Computed values

According to ωB97M-V//ωB97X-D3(BJ), the gas-phase dissociative ionization e⁻ + Si(NMe2)2(OEt) → Si(NMe2)(OEt) + NMe2⁺ (rearranged) + 2 e⁻ (remark: not checked against measurements) has a 0 K thermochemical threshold energy of 7.49 eV.